Q: What does LDA give for a (11-20)-oriented surface of Be2Hf [P6/mmm] (5.6 Å thick film)?
A: The workfunction is 4.47 eV.

Q: What does r2SCAN give for a (0001)-oriented surface of PdCu3 [P6_3/mmc] (8.4 Å thick film)?
A: The workfunction is 4.83 eV.

Q: What does PBEsol give for a slab cut parallel to the (100) plane of CaMg2Cu4 (ca. 8 Å thick, in the ordered crystal's own setting, outermost Cu sites occupied by Ag)?
A: The workfunction is 4.14 eV.

Task: estimate the r2SCAN+SOC result for the (110) surface of La2PdIn2 [C2/m] (11.2 Å film).
Answer: workfunction 2.89 eV

Task: estimate the PBEsol result for a (10-10)-oriented surface of LaScPd2Ga2 [P-3m1] (15.4 Å thick film).
Answer: workfunction 4.37 eV

Q: What does PBEsol give for a (010)-oriented surface of TiRuSi [Pnma] (3.9 Å thick film)?
A: The workfunction is 4.40 eV.

Task: estimate the HISS+SOC result for a slab cut parallel to the (11-20) plane of Y3C (thickness t ≈ 7 Å).
Answer: workfunction 2.77 eV

Task: estimate the HSE06 result for the (11-20) surface of RhPtCu2 [R3m] (6.6 Å film).
Answer: workfunction 4.61 eV

Task: estimate the HLE17 result for a (10-10)-oriented surface of Y3PdZn3Si2 [P-62m] (11.7 Å thick film).
Answer: workfunction 3.34 eV

Task: estimate the HSE06 result for the (100) surface of MgLa2Y [I-4m2] (4.9 Å film).
Answer: workfunction 2.65 eV

Q: What does HISS give for a (10-10)-oriented surface of Zr3PdAu2Zn3 [P-62m] (19.3 Å thick film)?
A: The workfunction is 4.19 eV.

Task: estimate the HISS result for a (11-20)-oriented surface of Ba2MgAu [R3m] (4.7 Å thick film).
Answer: workfunction 2.49 eV